According to rev-vdW-DF2, MeSO3H adsorbed on bare W(110) (adsorbed without dissociation, 0.88/nm²) (remark: at best metastable, as a reacted form is lower in r2SCAN+rVV10) has a closest bonding distance of adsorbate O to surface W of 2.17 angstrom.